Computed values

aqueous cleavage of the Sn-O bond of Sn(OH)3-OSn(OH)2CH3 (a cluster model of a tin-oxo resist) by HF with H3O⁺, with 3 extra waters treated explicitly, 1 mol L⁻¹ preassembled etchant, metal first coordinates the incoming group | LC-ωPBE-D3(BJ)/SMD//B3LYP-D4 (remark: this method missed its lab check; includes the metal's uptake of water; the metal may hold too few waters; forms with a further bridge, which can be much lower, were left out) | Gibbs energy of the reactant complex relative to the separated reactants (25 °C): -86.2 kJ/mol | Gibbs energy of the first transition state relative to the separated reactants (Sn-F forms, 25 °C): -40.4 kJ/mol | Gibbs energy of the first intermediate relative to the separated reactants (with the bond whole and a new group other than water on the metal, 25 °C): -98.4 kJ/mol | Gibbs energy of the second transition state relative to the separated reactants (2 H transfers, 25 °C): -83.2 kJ/mol | Gibbs energy of the second intermediate relative to the separated reactants (with the bond whole and a new group other than water on the metal, 25 °C): -105.6 kJ/mol | Gibbs energy of the third transition state relative to the separated reactants (Sn-O breaks, 25 °C): -70.7 kJ/mol